First-principles data

[PET-OMAD-S (machine-learned potential)] Ti5NbAl2C4 (P3m1): bulk modulus B = 155 GPa
[PBEsol] Ga2Al4P5As (#8): atomic volume = 21 Å³/atom